Simulation summary

- CaMgTi2N4 in R-3m: DFT-r2SCAN mass per unit volume 4.22 g/cc, E_coh 5.61 eV per atom
- Rb3IF2 in P-3m1: r²SCAN+rVV10 mass per unit volume 4.07 g/cc, signed distance to the hull of all other phases (positive above) 79 meV per atom, E_coh 3.39 eV per atom
- Th2Ir6B3 in Pmm2: DFT-PBEsol mass per unit volume 17.19 g/cc, DOS at E_F 0.52 per eV per atom
- BaTl6Bi in Fm-3m: r²SCAN+rVV10 mass per unit volume 10.53 g/cc, signed distance to the hull of all other phases (positive above) 150 meV per atom, E_coh 2.50 eV per atom, DOS at E_F 0.55 per eV per atom